{"compound": "the reaction cyclo[C(CH2CH3)CH2CH2CHCH]* → EtCpH* + H* on Ru(10-15)", "system": "EtCpH: 1-ethylcyclopentadiene", "method": "optB88-vdW//rev-vdW-DF2", "remark": "the same calculation in rev-vdW-DF2 missed its lab check", "activation barrier from the adsorbed reactant [eV]": 0.26}
{"compound": "CH3CCH* dissociation to CH3CC* + H* at the (321) surface of molybdenum", "method": "rev-vdW-DF2", "remark": "this method missed its lab check", "activation barrier from the adsorbed reactant [eV]": 0.65, "energy of the transition state relative to the gas-phase reactant [eV]": -3.08}